| Compound | Space group | System | Functional | Formation energy from the elements [eV per atom] |
|---|---|---|---|---|
| BeInAl2SiN5 | P1 | - | HSE | -1.05 |
| LiY$_2$Cr$_3$O$_{12}$C$_2$ | P-1 | - | r²SCAN | -2.54 |
| Mn$_3$Fe$_6$Ir$_3$Ga$_4$ intermetallic | Cm | - | r²SCAN | -0.19 |
| Ca2Sc2O5 | Cmcm | - | r²SCAN | -3.55 |
| Mg2In | Cmmm | - | r²SCAN | -0.12 |
| beryllium aluminum vanadium oxide Be$_4$Al$_5$V$_3$O$_{16}$ | P2$_1$/m | - | r2SCAN+U | -3.07 |
| rhodium niobium oxide RhNb$_2$O$_7$ | P4/mbm | - | r2SCAN+rVV10 | -2.12 |
| strontium yttrium gallium oxide Sr$_2$YGaO$_5$ | P4/nmm | spin polarization neglected | r2SCAN+U | -3.08 |